Computed values

formula; functional; remark; Vth shift [V]; thickness increase [Å]; energy difference ΔE per cation relative to the parent oxide crystal [eV]
amorphous SiO2/largely crystalline HfO2 carrying 3.6×10¹⁴ cations/cm² of Mg oxide as a layer; r2SCAN; "a learned potential made the glass; this method failed its lab check"; -0.235; 0.779; 0.107
amorphous SiO2/largely crystalline HfO2 with an oxide layer of 50% Pm and 50% Zr, at 3.6×10¹⁴ cations/cm²; r2SCAN; "a learned potential made the glass; this method failed its lab check"; -0.258; 1.333; 0.050
SiO2(amorphous)/HfO2(largely crystalline) with a layer of 75% Nd–25% Mo mixed oxide; r2SCAN; a learned potential made the glass; -0.444; 3.155; -0.386
SiO2(amorphous)/HfO2(largely crystalline) with a layer of 75% Ba–25% Tb mixed oxide; r2SCAN; a learned potential made the glass; -1.059; 3.014; -1.129
amorphous SiO2/largely crystalline HfO2 with an oxide layer of 50% Rb and 50% Ta; r2SCAN; a learned potential made the glass; -1.180; 3.109; -1.193
SiO2(amorphous)/HfO2(largely crystalline) with a layer of 75% Dy–25% Sr mixed oxide; r2SCAN; a learned potential made the glass; -0.654; 2.534; -0.323
SiO2(amorphous)/HfO2(largely crystalline) with a layer of 75% Pa–25% V mixed oxide; r2SCAN; a learned potential made the glass; -0.267; 3.335; 0.126
amorphous SiO2/largely crystalline HfO2 with an oxide layer of 50% Ca and 50% Sc; r2SCAN; a learned potential made the glass; -0.496; 2.023; -0.313